Computed values

We ran r2SCAN+rVV10 on a (111)-oriented AsTe surface [Fm3̄m] (terminated by half a plane of As over Te) and found that its average surface stress (fxx + fyy)/2 (positive in tension) is 0.8 N/m.
When S vacancy in CaGa2S4 [Fddd] (site 32h at 0.0 0.25 0.67) is calculated with r2SCAN with HSE06 band edges (remark: further charges may be stable), the unpaired electron number in the q = +2 state is 0.00, the unpaired electron number in the q = 0 state is 0.00, the unpaired electron number in the q = -1 state is 1 and the unpaired electron number in the q = -2 state is 0.00.
When a gallium atom occupying a germanium lattice site (Ga(Ge)) in GeO₆Ta₂ [Cc] (in the growth that favours it most) is calculated with r2SCAN with HSE06 band edges, the formation energy for EF in the middle of the band gap is 1.56 eV.
We ran r2SCAN with HSE06 band edges on tetragonal strontium zirconate [I4/mcm] (remark: The perfect crystal gains by a distortion that a defect or a carrier set off in another calculation, so it is probably unstable at 0 K, and these numbers are for the undistorted form) and found that its p-type Fermi-level pinning energy relative to the valence band maximum is 1.07 eV.